Computed values

When LiLu2Pt (Fm-3m) (+0.8% uniaxial strain along [001]) is calculated with GGA-PBEsol, the density of states within about 0.2 eV of the Fermi level is 0.704 states/eV per atom, the mean Fermi velocity is 3.167 10⁵ m/s, the energy relative to the unstrained cell is 0.347 meV/atom and the uniaxial stress, positive in tension is 0.795 GPa.
We ran GGA-PBE on ReRh (P4/mmm) (+2% uniaxial strain along [110]) and found that its density of states within about 0.2 eV of the Fermi level is 0.977 states/eV per atom, its mean Fermi velocity is 4.909 10⁵ m/s, its energy relative to the unstrained cell is 6.019 meV/atom and its uniaxial stress, positive in tension is 6.551 GPa.
We ran GGA-PBEsol on GaAlNAs (P3m1) (-1% biaxial strain in the (0001) plane) and found that its density of states within about 0.2 eV of the Fermi level is 0.139 states/eV per atom, its energy relative to the unstrained cell is 1.751 meV/atom, its mean in-plane stress, positive in tension is -1.873 GPa and its mean Fermi velocity is 4.363 10⁵ m/s.
When LiPdGa2 (Fm-3m) (+1.6% biaxial strain in the (001) plane) is calculated with GGA-PBE, the density of states within about 0.2 eV of the Fermi level is 0.241 states/eV per atom and the mean Fermi velocity is 10.22 10⁵ m/s.
When Au3In2Sb (C2/m) is calculated with GGA-PBEsol, the density of states within about 0.2 eV of the Fermi level is 0.357 states/eV per atom.
We ran GGA-PBE on Pt3Zn3Ge2 (Pm) (-2.4% biaxial strain in the (001) plane) and found that its density of states within about 0.2 eV of the Fermi level is 0.307 states/eV per atom.
We ran GGA-PBE on Mn2SbBi (P-6m2) and found that its density of states within about 0.2 eV of the Fermi level is 0.521 states/eV per atom, its mean Fermi velocity is 5.205 10⁵ m/s, its spin polarisation near the Fermi level is 1.40 % and its largest spin moment on one atom is 3.467 μB.
When unstrained CoFe (CuZn type, Pm-3m) is measured, the ordered moment is 3 μB (for Fe, ordered state). We ran GGA-PBE on B2 CoFe (-1.2% biaxial strain in the (001) plane) and found that its density of states within about 0.2 eV of the Fermi level is 0.734 states/eV per atom, its mean Fermi velocity is 3.828 10⁵ m/s, its spin polarisation near the Fermi level is -58.17 % and its largest spin moment on one atom is 2.738 μB.
We ran GGA-PBE on CoPt3Ge4 (Pm) (-1.6% biaxial strain in the (010) plane) and found that its density of states within about 0.2 eV of the Fermi level is 0.358 states/eV per atom, its energy relative to the unstrained cell is 4.946 meV/atom and its mean in-plane stress, positive in tension is -3.081 GPa.
When Fe2Co3Pt3 (P-4m2) (-1.6% biaxial strain in the (001) plane) is calculated with AM05, the density of states within about 0.2 eV of the Fermi level is 0.915 states/eV per atom, the spin polarisation near the Fermi level is -40.44 %, the largest spin moment on one atom is 2.896 μB, the energy relative to the unstrained cell is 6.340 meV/atom and the mean in-plane stress, positive in tension is -5.199 GPa.
We ran LDA on MoRu2Pt2Al4 (P3m1) (remark: doubtful: the average over energy may be far from the value at the Fermi level itself, and can even change the other way) and found that its density of states within about 0.2 eV of the Fermi level is 0.710 states/eV per atom.
We ran GGA-PBEsol on InSbPAs (Pmm2) (-1.5% biaxial strain in the (010) plane) and found that its density of states within about 0.2 eV of the Fermi level is 0.303 states/eV per atom, its energy relative to the unstrained cell is 3.808 meV/atom and its mean in-plane stress, positive in tension is -1.687 GPa.